[revTPSS] ZnCdTe2 (space group R3m, #160): mean electron mass = 0.09 m_e